DFT results

- clean (111) surface of iridium, Cl atom (bonded to 3 Ir of the surface; one of 2 alike) of reacted Cl2 (split into 2 × Cl (on Ir)), coverage 0.98 per nm²: r2SCAN+rVV10 (remark: other products may be lower) shortest adsorbate–surface Cl–Ir distance 2.48 Å, length of the longest bond from chlorine to surface iridium 2.49 Å, Δz above the uppermost heavy atom of the adsorbate-free surface 1.9 Å